Calculated properties

HSE06@PBE predicts that a sheet of Hf2ZrS6 (+1% biaxial strain in its plane) has an ionization potential of 7.0 eV.

r²SCAN predicts that a sheet of Bi4SSe5 has an ionization potential of 6.1 eV.

WC predicts that a sheet of ZrNCl (-1.2% biaxial strain in its plane) has an ionization potential of 6.2 eV.

PBEsol gives a freestanding sheet of PtHfSe₂Te₂ (biaxial in-plane strain ε = +0.75%) (remark: doubtful) an ionization potential of 4.8 eV.

HSE06@PBE gives a freestanding sheet of ordered TlCl₀.₅I₀.₅ (biaxial in-plane strain ε = +3%) (remark: doubtful) an ionization potential of 5.8 eV.

HSE06@PBE predicts that a sheet of As2Se3 has an ionization potential of 5.6 eV.

LDA gives a freestanding sheet of GeBi₂S₂Te₂ an ionization potential of 5.3 eV.

PBEsol gives a freestanding sheet of PtS₂ (in the unit cell of PtSe₂) an ionization potential of 6.2 eV.

PBE gives a freestanding sheet of Pt₂Sn₂S₄Te₃Se (remark: doubtful) an ionization potential of 4.7 eV.

LDA gives a freestanding sheet of Sb₂STe₂ (remark: doubtful) an ionization potential of 5.0 eV.

PBE gives a sheet of GeCrTe3 (+1.2% biaxial strain in its plane) an ionization potential of 5.1 eV.

PBEsol predicts that a freestanding sheet of PtHfSSe₃ (biaxial in-plane strain ε = +3%) (remark: doubtful) has an ionization potential of 5.7 eV.